DFT results

* monoclinic hafnium oxide (P2<sub>1</sub>/c), W<sub>Hf</sub>–S<sub>O</sub> complex: r2SCAN (remark: some electrons of S_O–W_Hf(-3) may be the host's own; some electrons of W_Hf(-3) may be the host's own; a level of S_O–W_Hf may be missing) binding energy (positive if they attract) (S_O(0) + W_Hf(-3) → S_O–W_Hf(-3)) 1.63 eV
* A-type lanthanum oxide, O<sub>i</sub>–Ge<sub>La</sub> complex: HSE06 (remark: some electrons of Ge_La–O_i(-5) may be the host's own; the host may rearrange around Ge_La–O_i(-5)) binding energy (positive if they attract) (Fermi level at the conduction band's bottom) -0.12 eV